DFT results

Calculations on Mg2CdZn2S5 in I-4m2 with HSE06 yield a calculated minimum direct band gap of 3.364 eV.

Calculations on monoclinic LuSc3N2O3 in Cm with PBEsol (remark: doubtful) yield a hole effective mass (harmonic mean over directions) of 3.051 m₀.